Al2Mg4N7SeTa2 in Cm, two dopants in close proximity by r²SCAN → shortest distance between the two Se atoms 3.167 Å